First-principles data

At the r2SCAN level, Sr2TiRuO6 in P4/mmm (remark: doubtful) shows a spin polarisation near the Fermi level of -84.00 % and a largest single-site spin moment (m$_{max}$) of 1.433 Bohr magnetons. At the PBEsol level, KLaRu$_{2}$O$_{6}$ in P4/mmm (remark: doubtful) shows a spin polarisation near the Fermi level of 10.44 % and a largest single-site spin moment (m$_{max}$) of 0.186 Bohr magnetons. At the LDA level, Mn$_{2}$Co$_{4}$GeSb in R$\bar{3}$m (-1% (0001) biaxial strain) shows a spin polarisation near the Fermi level of -28.92 %, a largest single-site spin moment (m$_{max}$) of 3.008 Bohr magnetons, an energy difference ΔE with respect to the unstrained lattice of 3.113 meV/atom and an average in-plane stress (tensile positive) of -3.968 GPa. At the WC level, CdBeTiPb$_{2}$ in P4/nmm shows a spin polarisation near the Fermi level of -15.45 % and a largest single-site spin moment (m$_{max}$) of 0.419 Bohr magnetons. At the PBEsol level, LaPrZn$_{6}$Si$_{4}$ in P6/mmm shows a spin polarisation near the Fermi level of 47.96 % and a largest single-site spin moment (m$_{max}$) of 2.077 Bohr magnetons. According to LDA, B2 TiCo (remark: doubtful) has a spin polarisation near the Fermi level of -0.97 %. At the PBE level, B2 TiCu in Pm-3m shows a spin polarisation near the Fermi level of -4.81 % and a C$_{12}$ of 112.3 GPa. At the optB86b-vdW level, VNbS$_{4}$ in P$\bar{6}$m2 (remark: doubtful) shows a spin polarisation near the Fermi level of -18.45 %. According to PBEsol, PdFe in Pm$\bar{3}$m (constrained to the CoFe lattice) (remark: doubtful) has a spin polarisation near the Fermi level of -72.35 %. According to PBEsol, TiPbCSn in P3m1 (remark: doubtful) has a spin polarisation near the Fermi level of -9.51 %. According to PBEsol, Li$_{4}$Fe$_{3}$CoS$_{8}$ in R$\bar{3}$m has a spin polarisation near the Fermi level of -78.63 % and a largest single-site spin moment (m$_{max}$) of 0.953 Bohr magnetons. At the LDA level, BaSrRu2O6 in Imm2 shows a spin polarisation near the Fermi level of 3.14 % and a largest single-site spin moment (m$_{max}$) of 0.584 Bohr magnetons. According to PBEsol, NiHgF3 in Pm-3m (spins ferromagnetic) has a spin polarisation near the Fermi level of -29.16 % and a largest single-site spin moment (m$_{max}$) of 1.675 Bohr magnetons. At the PBE level, HfTi$_{2}$VO$_{8}$ in Pmmm (uniaxial strain ∥ [001]: +2%, transverse dimensions constant) shows a spin polarisation near the Fermi level of 90.82 %, a largest single-site spin moment (m$_{max}$) of 1.004 Bohr magnetons, an energy difference ΔE with respect to the unstrained lattice of 5.328 meV/atom and a uniaxial stress (tension positive) of 7.769 GPa. At the PBEsol level, VAlO$_{3}$ in R32 shows a spin polarisation near the Fermi level of 99.99 % and a largest single-site spin moment (m$_{max}$) of 1.824 Bohr magnetons. According to PBEsol, Co$_{2}$CuIn in P3m1 (constrained to the Co$_{2}$CuAl lattice) (remark: doubtful) has a spin polarisation near the Fermi level of -54.75 %. At the PBEsol level, Mn$_{3}$Co$_{6}$Ga$_{2}$Ge in P$\bar{3}$m1 (remark: doubtful: the average over energy may be far from the value at the Fermi level itself, and can even change the other way) shows a spin polarisation near the Fermi level of 65.30 %. According to PBE, Mn$_{3}$Co$_{6}$Zn$_{2}$Sb in P$\bar{3}$m1 (remark: doubtful: the average over energy may be far from the value at the Fermi level itself, and can even change the other way) has a spin polarisation near the Fermi level of 40.41 %. According to rev-vdW-DF2, H$_{2}$CoO$_{2}$ in P$\bar{3}$m1 (-0.8% (0001) biaxial strain) has a spin polarisation near the Fermi level of -99.88 %, a largest single-site spin moment (m$_{max}$) of 2.610 Bohr magnetons, an energy difference ΔE with respect to the unstrained lattice of 0.355 meV/atom and an average in-plane stress (tensile positive) of -1.320 GPa. According to LDA, CuNi7C2 in P4/mmm has a spin polarisation near the Fermi level of -14.93 %. According to PBEsol, MnFe3Co4 in Cm (+0.8% biaxial strain in the (001) plane) has a spin polarisation near the Fermi level of -30.83 %, a largest single-site spin moment (m$_{max}$) of 2.630 Bohr magnetons, an energy difference ΔE with respect to the unstrained lattice of 1.470 meV/atom and an average in-plane stress (tensile positive) of 2.877 GPa. At the PBE level, Nb$_{2}$TiVO$_{8}$ in Pmmm shows a spin polarisation near the Fermi level of 54.71 % and a largest single-site spin moment (m$_{max}$) of 1.380 Bohr magnetons. According to LAK, DyFePd4 in P-6m2 (on the lattice of DyFeNi4) has a spin polarisation near the Fermi level of -49.66 % and a largest single-site spin moment (m$_{max}$) of 4.604 Bohr magnetons. At the PBEsol level, ReMnPt$_{4}$Ga$_{2}$ in R$\bar{3}$m shows a spin polarisation near the Fermi level of -8.14 % and a largest single-site spin moment (m$_{max}$) of 3.622 Bohr magnetons.